[DFT (r2SCAN)] MgPaCAs [P4/nmm]: enthalpy of formation = -0.68 eV per atom
[DFT (r2SCAN)] PdSe [P4_2/m]: bulk modulus K = 103 GPa
[DFT (r2SCAN)] CrB-type ScSi, spin-orbit: if heavy: r2SCAN electron-phonon resistivity at 300 K in the lowest-resistivity direction, including any SOC correction = 8.71 μΩ-cm, r2SCAN electrical resistivity anisotropy ratio (max/min, including any SOC correction) = 5.42, phonon-limited resistivity at 77 K from the Ziman formula (r2SCAN, including any spin-orbit correction) = 1.43 μΩ-cm, phonon-limited TCR at 300 K (r2SCAN, including any SOC correction) = 0.411 % per K, Drude transport lifetime τ_tr at T = 300 K = 17.2 fs, plasma energy ħω_p (r2SCAN) = 4.01 eV
[DFT (r2SCAN)] SrCa2PbSe4 [P4/mmm]: bulk modulus K = 49 GPa
[r²SCAN+DMFT at 600 K] NiMg3O4 [Pm-3m], double counting: following, kelvin: 600: magnetic-ion contribution to the states at the poorer edge of the DMFT gap (0 if there is no gap or a wide band sets it) = 47 %
[AMSET without the carriers' screening of phonons (r²SCAN's bands fitted to HSE06's, with spin-orbit coupling)] SnBaP2 [I-42d], temperature: 600, bands: hse06, carriers: electrons, doping: 19: AMSET thermopower at n = 10¹⁹ cm⁻³ and T = 600 K = -520 uV/K, AMSET-calculated power factor (PF) at 600 K, maximised over electron concentration = 15.5 μW/(cm K²), maximum n-type power factor along the best axis at 600 K (AMSET) = 20.0 μW/(cm K²), AMSET n-type PF_best/PF_worst at 600 K and the optimal doping for the best axis = 3.1, maximum figure of merit zT under electron doping at 600 K using an assumed lattice thermal conductivity = 0.71
[DFT (r2SCAN)] CuRhTe2 [P-3m1], (02-21) surface: vacuum work function = 4.88 eV
[Boltzmann equation in PET-MAD, on a structure that the potential relaxed and DFT didn't] Ga2PbTe4 [I4], temperature: 300: wave-like tunneling fraction of κ_L at 300 K from the Boltzmann transport equation with a machine learning potential = 6.38 %, 4-phonon scattering normalised by total scattering for heat-transporting modes at 300 K (phonon Boltzmann equation, MLFF) = 8.8 %, cutoff MFP giving half of the total lattice thermal conductivity at 300 K by the BTE with a machine-learned force field = 24.0 nm, aa component of the lattice thermal conductivity tensor at 300 K (phonon Boltzmann equation, ML interatomic potential) = 0.81 W/m-K, κ_L along b at 300 K (BTE, MLIP) = 0.81 W/m-K, lattice thermal conductivity along [001] at 300 K obtained by solving the BTE with MLIP force constants = 1.61 W/m-K
[hybrid DFT (HSE06)] Co3RhSn3Ge3Te6 [R-3]: calculated energy band gap = 0.94 eV
[DFT (r2SCAN)] Y7CaN8 [Fm-3m]: density ρ = 5.46 g/cm^3, formation energy ΔE_cp relative to the most competing phases = 42 meV per atom, atomization energy per atom = 6.11 eV per atom, density of states at the Fermi energy = 0.37 per eV per atom
[DFT (r2SCAN)] Hf2Ta2C2AsP [Pm]: enthalpy of formation = -0.99 eV per atom
[r²SCAN, at 300 K with vibrations] MgNa6Cl8 [Fm-3m]: phonon-corrected volume V at 300 K from the r2SCAN meta-GGA = 23.93 Å3/atom